Computed values

Task: estimate the r²SCAN result for an interstitial O atom in Hf5Si3 (space group P63/mcm, no. 193).
Answer: O binding energy (one added atom) 5.55 eV, V(host + one O atom) − V(host) -3.4 Å³ and O-induced change in net cell magnetic moment (one atom added) 0.00 μB

Task: estimate the r²SCAN result for an interstitial O atom in cubic Ti2C.
Answer: O binding energy (one added atom) 6.23 eV, V(host + one O atom) − V(host) -1.6 Å³ and O-induced change in net cell magnetic moment (one atom added) 0.00 μB

Q: What does r2SCAN+rVV10 give for an interstitial O atom in Nb2Te3 (space group C2/m, no. 12)?
A: The O binding energy (one added atom) is 1.65 eV, the V(host + one O atom) − V(host) is 12.4 Å³ and the O-induced change in net cell magnetic moment (one atom added) is 0.00 μB.

Task: estimate the r²SCAN result for an interstitial O atom in Ta3Ga2N (space group P4132, no. 213).
Answer: O binding energy (one added atom) 1.40 eV, V(host + one O atom) − V(host) 9.9 Å³ and O-induced change in net cell magnetic moment (one atom added) 0.00 μB

Task: estimate the LDA result for an interstitial O atom in Nb2Mo2AlC3 (space group P63/mmc, no. 194).
Answer: O binding energy (one added atom) 4.13 eV, V(host + one O atom) − V(host) 3.1 Å³ and O-induced change in net cell magnetic moment (one atom added) 0.00 μB

Q: What does r²SCAN give for interstitial O in IrO3 (space group R-3c)?
A: The O binding energy (one added atom) is -2.30 eV, the V(host + one O atom) − V(host) is 15.7 Å³ and the O-induced change in net cell magnetic moment (one atom added) is 0.47 μB.

Q: What does GGA-PBEsol give for an interstitial O atom in Hf5Al2C3 (space group R-3m, no. 166)?
A: The O binding energy (one added atom) is 4.21 eV, the V(host + one O atom) − V(host) is -0.1 Å³ and the O-induced change in net cell magnetic moment (one atom added) is 0.00 μB.

Task: estimate the r²SCAN result for interstitial O in Al2GeO5 (space group Pnnm, no. 58).
Answer: O binding energy (one added atom) -1.92 eV, V(host + one O atom) − V(host) 5.3 Å³ and O-induced change in net cell magnetic moment (one atom added) 0.00 μB

Q: What does r²SCAN give for an interstitial O atom in MnP-type IrSi (remark: with the framework broken)?
A: The O binding energy (one added atom) is 0.20 eV.

Q: What does r²SCAN give for interstitial O in Sr3Sn5 (space group Cmcm)?
A: The O binding energy (one added atom) is 3.28 eV, the V(host + one O atom) − V(host) is 12.5 Å³ and the O-induced change in net cell magnetic moment (one atom added) is 0.00 μB.

Q: What does r²SCAN give for an interstitial O atom in Ca2Pd9As3 (space group C2/c, no. 15)?
A: The O binding energy (one added atom) is 1.48 eV, the V(host + one O atom) − V(host) is 9.3 Å³ and the O-induced change in net cell magnetic moment (one atom added) is 0.00 μB.

Q: What does r²SCAN give for an interstitial O atom in TiW3 (space group Fm-3m, no. 225) (remark: sensitive to the k-mesh)?
A: The O binding energy (one added atom) is 2.09 eV.